HfSi4C5(1 0 0) surface [No. 82], 7.1 Å slab by GGA-PBEsol → surface energy 3.6 J m⁻²
Hf4N3(1 0 0) surface [No. 139], 6.8 Å slab by PET-OMat-S (machine-learned potential) → surface energy 1.6 J m⁻²